Calculated properties

compound	symmetry	theory	result
LaRu2PN	Cmcm, #63	DFT-r2SCAN	La 5d partial density of states at the Fermi level per eV per La atom 0.27; La 4f partial density of states at the Fermi level per eV per La atom 0.14; Ru 4d partial density of states at the Fermi level per eV per Ru atom 0.94; P 3p partial density of states at the Fermi level per eV per P atom 0.13; N 2p partial density of states at the Fermi level per eV per N atom 0.35
VIr3	Pmmn, #59	DFT-r2SCAN	V 3d partial density of states at the Fermi level per eV per V atom 0.58; Ir 5d partial density of states at the Fermi level per eV per Ir atom 0.51
La4Co3Cu	Pmm2, #25	DFT-r2SCAN	La 5d partial density of states at the Fermi level per eV per La atom 0.78; La 4f partial density of states at the Fermi level per eV per La atom 0.087; Co 3d partial density of states at the Fermi level per eV per Co atom 0.74; Cu 3d partial density of states at the Fermi level per eV per Cu atom 0.15
Sc3CuAu2Zn3	P-62m	DFT-r2SCAN	Sc 3d partial density of states at the Fermi level per eV per Sc atom 0.98; Cu 3d partial density of states at the Fermi level per eV per Cu atom 0.077; Au 5d partial density of states at the Fermi level per eV per Au atom 0.060; Zn 3d partial density of states at the Fermi level per eV per Zn atom 0.008